Computed values

Formula  Symmetry  Case  Theory  Remark  Result
tetragonal Cu4Pd3Mn  P4/mmm, #123  (112) slab, slab: large  r2SCAN  -  r²SCAN adsorption energy of F -0.864 eV
tetragonal GaIn3Sb4  I-42m, #121  (110) slab  r2SCAN  -  adsorption energy of the undissociated H2O molecule with the r²SCAN meta-GGA -0.56 eV
NaCl-type GdO  -  (111) slab  r2SCAN  -  E_surf 0.8 J/m2
monoclinic Hg5AgPd6  P2/m, #10  (001) slab  RPBE  relaxed again to a volume 9% larger than its try's  RPBE-calculated oxygen adsorption energy ΔE_O* 2.17 eV; *CO adsorption energy ΔE from RPBE -0.82 eV; RPBE ΔΔE_ads (O − CO) 2.988 eV